Calculated properties

A nearest-neighbor Cl(Te)–V(Cd) pair in CdTe (charge -1, atom: Cd with 1 Cl at 2.74 Å and 3 Te at 2.82 Å, 2.7 Å from the defect) was studied in r²SCAN ΔSCF (remark: such values missed their lab check, which had only other elements), where its Cd 3d core-level binding energy shift from the defect-free crystal equals 0.07 eV, its initial-state contribution to the Cd 3d core-level shift relative to the perfect crystal equals -0.06 eV and its ΔEB(Cd 3d) due to final-state effects (vs. the pristine host) equals 0.13 eV.